Simulation summary

Within DFT-PBEsol, C15 Mn₂Zr [No. 227] (remark: without LO-TO splitting) is found to have a highest zone-center phonon of 325 cm-1.

Within SevenNet-l3i5 (machine-learned potential), Li₃Fe₃Se₄ [No. 8] (-3% equibiaxial strain in (001)) (remark: doubtful: it relaxed to a cell whose proportions differ from the given one's by over 8%) is found to have a volume of 19 Å³/atom.

Within DFT-PBEsol, Ta₃LaO₉ [No. 12] (+1.6% strain along [001], no Poisson relaxation) (remark: doubtful) is found to have an electron effective mass of 0.46 m_e.

Within DFT-PBEsol, rock-salt LaSb [Fm-3m] (+1.5% biaxial strain in the (001) plane, other dimensions held) (remark: doubtful) is found to have a density of states within about 0.2 eV of the Fermi level of 0.166 states/eV per atom.